Simulation summary

An F atom (in a molecule with no bond to the surface; bonded to C; one of 6 alike) of intact adsorbed hexafluoroacetylacetone (enol) on Si3N4 (amorphous, 4.3 NH2 + 4.3 NH per nm²) (coverage = 0.86/nm2) was studied in PBEsol ΔSCF on r²SCAN+rVV10 geometries (remark: not checked against measurements; one small patch, and a learned potential made the glass; the surface is metastable, as it has a lower form; at best metastable, as a reacted form is lower; less sure, as electrons probably drifted into a level that the hole pulls down), where its F 1s binding energy shift with respect to F bonded to C in Hhfac vapor, average of 6 like atoms equals -1.71 eV.